First-principles data

- Hf1 Te2, neutral Hf vacancy in a sheet, 36-atom cell, Te-rich growth conditions: DFT-PBEsol E_form 2.13 eV
- Se3 Zr1, two-dimensional (2D) nanosheet: DFT-PBE electron affinity (EA) 4.81 eV